First-principles data

HSE06 gives In2Ga6As6BiP (Imm2) (remark: doubtful: it includes the strain energy of another functional's geometry) an energy of mixing ΔE$_{mix}$ (reference states: InGa$_{3}$As$_{3}$Bi and InGa$_{3}$As$_{3}$P, both in space group Amm2) of 8.270 meV/atom.